Formula  Space group  Case  Theory  Remark  Surface energy [J/m2]
HfPdSi  Pnma, no. 62  (010)-oriented surface, 3.9 Å film  DFT (PBEsol)  doubtful: it includes the strain energy of another functional's geometry  2.21